Simulation summary

Formula & System & Method & Remark & Result \\
\hline
the reaction AlBrCl* → AlBr* + Cl* on Al-terminated Al3Ti(110) & - & harmonic transition-state theory on RPBE//rev-vdW-DF2 & - & log10 of the forward rate constant in s⁻¹ (200 °C) 8.9; log10 of the forward rate constant in s⁻¹ (300 °C) 9.6; log10 of the forward rate constant in s⁻¹ (400 °C) 10.0; log10 of the backward rate constant in s⁻¹ (300 °C, per site at unit coverages) 11.9 \\
reaction CH* → C* + H* on Ru/Si-terminated CsCl-type RuSi(110) & - & harmonic transition-state theory on rev-vdW-DF2 & this method missed its lab check on barriers; the surface itself rearranges & log10 of the forward rate constant in s⁻¹ (200 °C) 3.0; log10 of the forward rate constant in s⁻¹ (300 °C) 4.8; log10 of the forward rate constant in s⁻¹ (400 °C) 6.1; log10 of the backward rate constant in s⁻¹ (300 °C, per site at unit coverages) 7.3 \\
elementary step SiH3SiH2* + * → SiH3* + SiH2* on Ru(0001) & - & harmonic transition-state theory on rev-vdW-DF2 & this method missed its lab check on barriers; an adsorbate has partly split & log10 of the forward rate constant in s⁻¹ (200 °C) 9.6; log10 of the forward rate constant in s⁻¹ (300 °C) 10.1; log10 of the forward rate constant in s⁻¹ (400 °C) 10.5 \\
dissociation of adsorbed PtI into Pt and I adatoms on Si-terminated PtSi(011) (lattice constants b < a < c) & - & harmonic transition-state theory on r²SCAN+rVV10//rev-vdW-DF2 & the same calculation in rev-vdW-DF2 missed its lab check on barriers & log10 of the forward rate constant in s⁻¹ (200 °C) 10.1; log10 of the forward rate constant in s⁻¹ (300 °C) 10.4; log10 of the forward rate constant in s⁻¹ (400 °C) 10.7; log10 of the backward rate constant in s⁻¹ (300 °C, per site at unit coverages) 11.7 \\
reaction Al(N(CH3)2)(CH3)* → Al(CH3)* + N(CH3)2* on Mo(321) & - & harmonic transition-state theory on optB88-vdW//rev-vdW-DF2 & the same calculation in rev-vdW-DF2 missed its lab check on barriers & log10 of the forward rate constant in s⁻¹ (200 °C) 11.8; log10 of the forward rate constant in s⁻¹ (300 °C) 12.0; log10 of the forward rate constant in s⁻¹ (400 °C) 12.2; log10 of the backward rate constant in s⁻¹ (300 °C, per site at unit coverages) 6.7 \\
elementary step CH2OH* → CHOH* + H* at the Al/Ir-terminated (110) surface of IrAl & - & harmonic transition-state theory on optB88-vdW//rev-vdW-DF2 & the same calculation in rev-vdW-DF2 missed its lab check on barriers & log10 of the forward rate constant in s⁻¹ (200 °C) 6.1; log10 of the forward rate constant in s⁻¹ (300 °C) 7.2; log10 of the forward rate constant in s⁻¹ (400 °C) 8.0; log10 of the backward rate constant in s⁻¹ (300 °C, per site at unit coverages) 3.8 \\
CNC(CH3)NC* dissociation to CNC(CH2)NC* + H* at the (111) surface of rhodium & - & harmonic transition-state theory on rev-vdW-DF2 & this method missed its lab check on barriers & log10 of the forward rate constant in s⁻¹ (200 °C) -2.7; log10 of the forward rate constant in s⁻¹ (300 °C) -0.1; log10 of the forward rate constant in s⁻¹ (400 °C) 1.7; log10 of the backward rate constant in s⁻¹ (300 °C, per site at unit coverages) 5.7 \\
reaction Ir(acac)(CO)2* + O* → Ir(CO)2* + CH3C(O)2CHC(CH3)O* on Ir(111) & acac: acetylacetonate & harmonic transition-state theory on rev-vdW-DF2 & this method missed its lab check on barriers; the path may rise further; only an estimate, as no saddle converged & log10 of the forward rate constant in s⁻¹ (200 °C, per site at unit coverages) -7.5; log10 of the forward rate constant in s⁻¹ (300 °C, per site at unit coverages) -3.9; log10 of the forward rate constant in s⁻¹ (400 °C, per site at unit coverages) -1.3; log10 of the backward rate constant in s⁻¹ (300 °C, per site at unit coverages) 1.1 \\
surface reaction CO(a) → C(a) + O(a) on the Pt(111) facet & - & harmonic transition-state theory on rev-vdW-DF2 & this method missed its lab check on barriers & log10 of the forward rate constant in s⁻¹ (200 °C) -25.0; log10 of the forward rate constant in s⁻¹ (300 °C) -18.5; log10 of the forward rate constant in s⁻¹ (400 °C) -13.9; log10 of the backward rate constant in s⁻¹ (300 °C, per site at unit coverages) -2.5; log10 of the reaction probability per collision from the gas (300 °C) -18.2 \\
elementary step SiCl2(CH3)2* + * → SiCl2CH3* + CH3* on W(110) & - & harmonic transition-state theory on optB88-vdW//rev-vdW-DF2 & the same calculation in rev-vdW-DF2 missed its lab check on barriers; a lower path, on which other bonds change too, may exist & log10 of the forward rate constant in s⁻¹ (200 °C) 2.2; log10 of the forward rate constant in s⁻¹ (300 °C) 3.8; log10 of the forward rate constant in s⁻¹ (400 °C) 5.0; log10 of the backward rate constant in s⁻¹ (300 °C, per site at unit coverages) -8.1; log10 of the reaction probability per collision from the gas (300 °C) -6.4 \\
reaction Co(EtCp)2* → Co(cyclo[C(CHCH3)CHCHCHCH])(EtCp)* + H* on Al/Co-terminated CoAl(110) precovered with 1.9 CH3CH(CH2)CH3 per nm² & lateral cell area: 1.6 nm² & harmonic transition-state theory on RPBE//rev-vdW-DF2 & the program warned about an electronic state; may be too fast, as any rise to the separated fragments isn't counted; the reactant is unbound in this method, so this means little & log10 of the forward rate constant in s⁻¹ (200 °C) 2.1; log10 of the forward rate constant in s⁻¹ (300 °C) 4.1; log10 of the forward rate constant in s⁻¹ (400 °C) 5.4 \\
elementary step CH3CH2CHC* → CH3CHCHC* + H* at the N/Ti-terminated (100) surface of TiN & - & harmonic transition-state theory on rev-vdW-DF2 & this method missed its lab check on barriers & log10 of the forward rate constant in s⁻¹ (200 °C) 1.0; log10 of the forward rate constant in s⁻¹ (300 °C) 3.0; log10 of the forward rate constant in s⁻¹ (400 °C) 4.4; log10 of the backward rate constant in s⁻¹ (300 °C, per site at unit coverages) 9.8 \\
cleavage of oxygen from surface-bound WO2I2, with WOI2 and O both staying adsorbed, on tetragonal WSi2(112) terminated by silicon & - & harmonic transition-state theory on r²SCAN+rVV10//rev-vdW-DF2 & the same calculation in rev-vdW-DF2 missed its lab check on barriers; the surface itself rearranges; an earlier saddle may be higher; no saddle was found on the path & log10 of the forward rate constant in s⁻¹ (200 °C) 9.1; log10 of the forward rate constant in s⁻¹ (300 °C) 9.9; log10 of the forward rate constant in s⁻¹ (400 °C) 10.4; log10 of the backward rate constant in s⁻¹ (300 °C, per site at unit coverages) 6.1; log10 of the reaction probability per collision from the gas (300 °C) 0.0 \\
Ni(acac)2* → Ni(acac)* + acac* on Ni(111) & acac: acetylacetonate & harmonic transition-state theory on r²SCAN+rVV10//rev-vdW-DF2 & the same calculation in rev-vdW-DF2 missed its lab check on barriers; its magnetic state may differ from rev-vdW-DF2's; close to its periodic image, so may depend on the cell's size; no saddle, and the path may rise further & log10 of the forward rate constant in s⁻¹ (200 °C) 9.7; log10 of the forward rate constant in s⁻¹ (300 °C) 10.5; log10 of the forward rate constant in s⁻¹ (400 °C) 11.0 \\
surface reaction SiI3N(C(CH3)(NCH3))(CH3)(ads) → SiI2N(C(CH3)(NCH3))(CH3)(ads) + I(ads) on CoSi2(111) with Si termination & - & harmonic transition-state theory on r²SCAN+rVV10//rev-vdW-DF2 & the same calculation in rev-vdW-DF2 missed its lab check on barriers; a lower, chelated state may have been missed & log10 of the forward rate constant in s⁻¹ (200 °C) 9.0; log10 of the forward rate constant in s⁻¹ (300 °C) 9.7; log10 of the forward rate constant in s⁻¹ (400 °C) 10.1 \\
AlHF(ads) → AlH(ads) + F(ads) on Al-terminated Al3Ta(110) & - & harmonic transition-state theory on r²SCAN+rVV10//rev-vdW-DF2 & the same calculation in rev-vdW-DF2 missed its lab check on barriers & log10 of the forward rate constant in s⁻¹ (200 °C) 5.0; log10 of the forward rate constant in s⁻¹ (300 °C) 6.5; log10 of the forward rate constant in s⁻¹ (400 °C) 7.5; log10 of the backward rate constant in s⁻¹ (300 °C, per site at unit coverages) 13.1 \\